DFT results

Hg$_{3}$S$_{2}$Te (R3m) by DFT (r2SCAN) => volume 29.1 Å^3/atom
AlMoNi$_{2}$ (P4/mmm) by DFT (r2SCAN) => volume 12.3 Å^3/atom
Au$_{2}$Cs$_{3}$I (Immm) by r2SCAN+SOC => volume 51.9 Å^3/atom
Ag$_{2}$HgO$_{4}$Si (I-42m) by N12 => volume 14.4 Å^3/atom
C$_{3}$Hf$_{2}$NV$_{2}$ (Pmmm) by hybrid DFT (HSE06) => volume 10.7 Å^3/atom
Nd2Ni2GeSi (P-6m2) by hybrid DFT (HSE06) => volume 19.7 Å^3/atom
In2Al2PAs3 (P3m1) by PET-MAD-S 1.6 (machine-learned potential) => volume 24.9 Å^3/atom
CaIrP (P-6m2) by DFT-LDA => volume 18.8 Å^3/atom
Ni$_{3}$PtSb$_{4}$Sc$_{4}$ (P-43m) by DFT (PBEsol) => volume 19.0 Å^3/atom
InN$_{3}$Sc$_{2}$ (I4/mmm), at 20 GPa by DFT (r2SCAN) => volume 11.0 Å^3/atom
Cd$_{2}$STe$_{3}$Zn$_{2}$ (C2) by rMS-RPBEl => volume 29.6 Å^3/atom
Ir3Pd (R-3m) by DFT (r2SCAN) => volume 14.3 Å^3/atom
I$_{6}$KLaNa$_{2}$ (R3) by SevenNet-l3i5+D3(BJ) (machine-learned potential) => volume 41.3 Å^3/atom
As$_{2}$BaSr (P-6m2) by DFT (PBEsol) => volume 32.6 Å^3/atom
GePb$_{2}$Te$_{3}$ (P-3m1), at 6 GPa by DFT (PBEsol) => volume 27.8 Å^3/atom
AlAs$_{2}$Ga$_{2}$InSb$_{2}$ (Cm), -3% uniaxial strain along [001] by DFT (PBEsol) => volume 26.6 Å^3/atom